rhombohedral Fe2LaO6Sr (R32) | revTPSS | magnetic moment per atom: 0.65 μB/atom